Computed values

| Compound | Space group | Case | Theory | Remark | Result |
|---|---|---|---|---|---|
| monoclinic Ti3SrBa2O9 | Pm | +2.4% biaxial strain in the (001) plane, other dimensions held | DFT-PBEsol | doubtful | hole effective mass (harmonic mean over directions) 1.221 m₀ |
| monoclinic VTiO4 | C2/c | - | DFT-PBE | - | heat of formation -2.66 eV/atom |
| monoclinic HgCd7S8 | Cm | -1% biaxial strain in the (010) plane | DFT-PBEsol | - | average volume per atom 24.7 Å³ per atom |
| trigonal Hf2As2S | P-3m1 | - | DFT-r2SCAN | - | heat of formation -0.94 eV/atom |
| TiPtS2Se2 | P2/m | - | MACE-MPA-0+D3(BJ) (machine-learned potential) | - | average volume per atom 19.5 Å³ per atom |
| tetragonal CoZrAs | P-42m | - | DFT-r2SCAN | - | heat of formation -0.45 eV/atom |
| tetragonal AlTiN | I-4m2 | - | DFT-PBE | - | theoretical electronic band gap 0.00 eV |
| rhombohedral Pt2SnSb2Te6 | R3m | -2% biaxial strain in the (0001) plane | r2SCAN+rVV10 | - | electronic density of states near the Fermi level (within about 0.4 eV) 0.448 states/eV per atom |